Computed values

When Ru10TiTa (Pmmm, #47) is calculated with DFT (r2SCAN), the density of states within about 0.4 eV of the Fermi level is 0.970 states/eV per atom.
When nine-layer rhombohedral RuBaO3 (ε_biax = -1% in the (0001) plane) is calculated with MS1, the density of states within about 0.4 eV of the Fermi level is 0.574 states/eV per atom.
When Pt3ZrTeSe7 (P3m1) (-3% uniaxial strain along [11-20]) is calculated with rev-vdW-DF2, the density of states within about 0.4 eV of the Fermi level is 0.311 states/eV per atom, the energy relative to the unstrained cell is 6.938 meV/atom and the uniaxial stress, positive in tension is -3.239 GPa.
We ran DFT (r2SCAN) on NiFe2B (I-4, #82) (-0.5% [001] uniaxial strain) and found that its density of states within about 0.4 eV of the Fermi level is 0.641 states/eV per atom, its spin polarisation near the Fermi level is -50.18 %, its largest spin moment on one atom is 2.748 μB, its energy relative to the unstrained cell is 0.211 meV/atom and its uniaxial stress, positive in tension is -1.565 GPa.
We ran HSE12s on NiTiY (Pnma, #62) (keeping the ScTiNi lattice) and found that its density of states within about 0.4 eV of the Fermi level is 0.576 states/eV per atom.
When RhCoTiSi (Cmmm, #65) is calculated with r²SCAN-L, the density of states within about 0.4 eV of the Fermi level is 0.648 states/eV per atom.
When Ta2Zr2Se7Te (Pm, #6) is calculated with rev-vdW-DF2, the density of states within about 0.4 eV of the Fermi level is 0.428 states/eV per atom.
We ran N12 on Cr6FeCoB4 (Amm2) (-1.6% biaxial strain in the (001) plane) and found that its density of states within about 0.4 eV of the Fermi level is 0.801 states/eV per atom.
When WNb11 (Immm, #71) (+1.5% [010] uniaxial strain) is calculated with DFT (PBEsol), the density of states within about 0.4 eV of the Fermi level is 1.298 states/eV per atom, the energy relative to the unstrained cell is 0.893 meV/atom and the uniaxial stress, positive in tension is 0.959 GPa.
When CoVSi (Pnma, #62) ([100], [010] shear strain component = +3.6%) is calculated with DFT (r2SCAN), the density of states within about 0.4 eV of the Fermi level is 0.626 states/eV per atom, the energy relative to the unstrained cell is 8.139 meV/atom and the shear stress is 6.131 GPa.
When Ru2PdNiSiGe3 (Cm) is calculated with DFT (r2SCAN), the density of states within about 0.4 eV of the Fermi level is 0.330 states/eV per atom.
We ran OFR2 on ordered In0.625Ga0.375Bi (C2/m, #12) and found that its density of states within about 0.4 eV of the Fermi level is 0.612 states/eV per atom.
We ran hybrid DFT (HSE06) on Pd8Zr3La3 (R3, #146) (keeping the La3Y3Pd8 lattice) and found that its density of states within about 0.4 eV of the Fermi level is 0.533 states/eV per atom.
We ran DFT (r2SCAN) on Al10Cu2Rh3Pt (Amm2, #38) and found that its density of states within about 0.4 eV of the Fermi level is 0.263 states/eV per atom.
When Fe2Zr2GeSb (I-42d, #122) is calculated with hybrid DFT (HSE06), the density of states within about 0.4 eV of the Fermi level is 0.240 states/eV per atom, the spin polarisation near the Fermi level is -74.71 % and the largest spin moment on one atom is 2.240 μB.
We ran OFR2 on Mn2Cu9Sb (P4/mmm) (at 1.5 GPa) and found that its density of states within about 0.4 eV of the Fermi level is 0.449 states/eV per atom, its spin polarisation near the Fermi level is -38.73 % and its largest spin moment on one atom is 3.811 μB.